Computed values

With ωB97M-V/SMD//B3LYP-D4, we obtain for the OH⁻-induced splitting of the Si–N bond of the water-solvated silicon nitride cluster SiF3-NHSi(OH)3 (associative pathway, 3 additional explicit waters, etchant concentration 1 mol/L) (remark: this method missed its lab check; the change with temperature is unreliable; ωB97M-V's Si-N barriers are far below those from measured etch rates) a Gibbs energy barrier at 80 °C (largest rise from the reactants or any minimum reached first) of 68.1 kJ/mol and a log10 of the Eyring rate per bond in s⁻¹ (80 °C, 1 mol/L of etchant) of 2.8.
Calculations on a regular Si-Si bond near the SiO2/Si0.75Ge0.25(001) interface with Si0.75Ge0.25 strained to Si (1.6 Å into the Si0.75Ge0.25 from interface 1, total charge 0, reaction: Si-Si + HF → Si-F + H-Si) with HSE06 hybrid DFT (remark: one path at one site in one model; the products have a lower arrangement; not checked against measurements) yield a reverse barrier of 1.68 eV and a reaction energy (final less initial state) of 0.46 eV.
With r2SCAN + T-matrix and Boltzmann transport, we obtain for Pd on C's site in C (Fd-3m) (charge +1, 1 unpaired electron, no free-carrier scattering, 1e20 defects/cm³) (remark: this method missed its lab check on dopants that give free carriers; leaves out scattering by the defect's spin or reorientation; rough, as its spin state depends on the k-points) a mean phonon-defect scattering rate (4 THz) of 220 ns⁻¹, a mean phonon-defect scattering rate (6 THz) of 440 ns⁻¹, a mean phonon-defect scattering rate (8 THz) of 58 ns⁻¹, a mean phonon-defect scattering rate (12 THz) of 100 ns⁻¹, a mean phonon-defect scattering rate (16 THz) of 150 ns⁻¹ and a mean phonon-defect scattering rate (24 THz) of 120 ns⁻¹.
With r2SCAN+rVV10, we obtain for 4H-SiC(0001), with one H on each top Si atom, after adsorbing 6.1 O per nm² (cell area 0.98 nm²) (remark: a rebuilt layer, which a real surface needn't reach; on the hexagonally stacked one of this polytype's two terraces; this coverage is unstable against its neighbours, or a lower structure was missed) a mean Bader charge before the modification (surface Si bonded to 1 O of the added atoms) of 2.88 e, a mean Bader charge after the modification (surface Si bonded to 1 O of the added atoms) of 3.04 e, a mean length of the intact back bonds to C before the modification (surface Si bonded to 1 O of the added atoms) of 1.882 Å and a mean length of the intact back bonds to C after the modification (surface Si bonded to 1 O of the added atoms) of 1.867 Å.
With HISS, we obtain for unsaturated Si bond on an Si atom bonded to one Ge, one O and one Si near the interface of HfO2/SiO2 on Si0.75Ge0.25(001) with the in-plane lattice constant of Si (0.6 Å into the Si0.75Ge0.25 from interface 1, the upper (001) face of Si0.75Ge0.25 against SiO2, total charge 0, reaction: Si• + NH3 → Si-NH2 + H) (remark: one path at one site in one model; the bonds that change differ from those named; the released atom ends up bonded, not free; not checked against measurements) an energy of the transition state relative to the neutral dangling bond alone and NH3 in the gas of 0.67 eV.
Calculations on SiMe3(NMe2) adsorbed on β-Si3N4(0001) with 6.0 F and 6.0 NH per nm² (coverage 0.67 per nm², intact) with HSE06-D3//r2SCAN+rVV10 (remark: not checked against measurements) yield an adsorption energy (negative if bound) of -0.57 eV.
Calculations on Hf0.5Zr0.5O2:Sc (Pca2₁, 6.25% cation-site substitution, 1.56% of O sites vacant for charge balance) (ε_biax = +1%, (001) film, one Hf15Zr15Sc2O63 SQS, monodomain, axes: 1 long, 3 along P (P = 0 in fluorite)) with r2SCAN meta-GGA (remark: not checked against measurements) yield an elastic constant C44 of 82 GPa, an elastic constant C55 of 73 GPa and an elastic constant C66 of 107 GPa.
Calculations on tetragonal (P42/nmc) Hf0.5Zr0.5O2:Ba with Ba at a cation-site fraction of 6.25% and compensating V_O at an O-site fraction of 3.12% (in-plane lattice fixed to the polar phase's (111) plane at -2% biaxial strain, most stable orientation of this phase, one Hf15Zr15Ba2O62 special quasirandom structure) with r2SCAN+rVV10 (remark: the tetragonal cell is distorted, and is tetragonal only on average) yield a volume per cation site of 33.95 Å³ and a mean in-plane stress (positive if tensile) of -3.5 GPa.
Calculations on a Zn atom (neighbours O at 1.96, 1.98, 2.01 and 2.02 Å; H at 1.73 Å; nearest metal Zn at 2.81 Å; 1.73 Å from the defect) at interstitial H (charge 0; as H on metal; nearest metals Zn at 1.7 Å, Zn at 1.8 Å, Ga at 2.6 Å, Ga at 3.3 Å and Zn at 3.3 Å) in reduced-density amorphous InGaZnO4 (ρ = 5.53 g cm⁻³) with LAK on r2SCAN geometries (remark: a learned potential made the glass; this form is never the stable one in HSE06) yield a net s spin on the atom (in its PAW sphere) of -0.014 electrons, a net p spin on the atom (in its PAW sphere) of -0.010 electrons and a net d spin on the atom (in its PAW sphere) of 0.103 electrons.
With CCSD(T)//ωB97X-D3(BJ), we obtain for the gas-phase ion-pair formation e⁻ + Si(NMe2)(OEt) → Si(OEt)⁺ + NMe2⁻ + e⁻ (remark: not checked against measurements) a thermochemical threshold energy at 0 K of 9.59 eV.
With r2SCAN ΔSCF, we obtain for an O atom (neighbours Ga at 1.83 Å (which has 4 O), Ga at 2.01 Å (5 O), In at 2.24 Å (5 O); 3.27 Å from the defect) at an O vacancy (charge 0; the missing O was bonded to 2 In and 2 Ga; nearest metals In at 2.0 Å, In at 2.0 Å, Ga at 2.1 Å, Ga at 2.5 Å and Ga at 3.1 Å) in amorphous In-Ga oxide (In:Ga = 1:5) (remark: not checked against measurements; a learned potential made the glass) a core-level O 1s binding-energy shift (relative to its element's mean in the defect-free film) of -0.61 eV.
With r2SCAN meta-GGA, we obtain for an In atom (neighbours O at 2.12, 2.14, 2.18, 2.23, 2.31 and 2.32 Å; nearest metal Zn at 3.00 Å; 4.84 Å from the defect) at an O vacancy (charge +1; the missing O was bonded to 2 In and 2 Zn; nearest metals In at 2.0 Å, Zn at 2.3 Å, Zn at 2.5 Å, In at 2.7 Å and Zn at 3.2 Å) in amorphous In-Zn oxide (In:Zn = 1:2) (remark: not checked against measurements; a learned potential made the glass; it may ionize in a larger cell; this method's Ga and In couplings were 30 to 70% too small in two measured radicals; the isotropic part lacks core polarization; this form is never the stable one in HSE06) an isotropic ¹¹⁵In hyperfine coupling of 75.0 MHz, a principal ¹¹⁵In hyperfine value (smallest in size) of 73.9 MHz, a principal ¹¹⁵In hyperfine value (middle in size) of 74.2 MHz and a principal ¹¹⁵In hyperfine value (largest in size) of 77.1 MHz.
With CCSD(T)//ωB97X-D3(BJ), we obtain for I atom elimination from GeBrI3 upon gas-phase electron capture to leave the GeBrI2⁻ anion (remark: not checked against measurements) a thermochemical threshold energy at 0 K of -1.49 eV.
With DFT (PBEsol), we obtain for diffusion of the Mo_{Ta}-V_{Ta} complex in α-Ta (path: the lowest for long-range travel) a migration barrier of 1.29 eV.
With r2SCAN meta-GGA, we obtain for an In atom (bonded to 4 O and 1 H; to 4 O without the defect; 2.15 Å from the defect) at interstitial H (charge -1; as H on metal; nearest metals Zn at 1.7 Å, Zn at 1.9 Å, In at 2.2 Å, Zn at 2.7 Å and Ga at 3.5 Å) in amorphous multicomponent oxide with In, Ga and Zn cations in a mole ratio of 1:1:2 (remark: not checked against measurements; a learned potential made the glass; usually not the lowest form at this charge; without the cell's charged background, about 0.2 eV higher per unit of positive charge; with the core hole its sign may differ) an initial-state In 1s binding-energy shift (relative to its element's mean in the defect-free film) of 0.39 eV and an initial-state In 1s binding-energy shift (relative to the same atom without the defect) of -0.28 eV.
With rev-vdW-DF2//r2SCAN+rVV10, we obtain for the reaction [C2H3O2]* + Hf(MeCp)2Me2 → Me* + [C2H3O2]Hf(MeCp)2Me* (Hf(MeCp)2Me2 = dimethylbis(methylcyclopentadienyl)hafnium) at a full inhibitor layer of acetic acid (bound by AcOH + OH* → C2H3O2* + H2O; 6.7 per nm²), less one molecule per cell, on amorphous HfO2 with 6.7 OH per nm² (1.19 nm² cell) (remark: not checked against measurements; one patch of a glass that a learned potential made) a transition-state energy (relative to the separated reactants) of 0.99 eV, an activation barrier (from the adsorbed state) of 1.68 eV and a reaction energy (from the separated reactants to the adsorbed products) of 0.66 eV.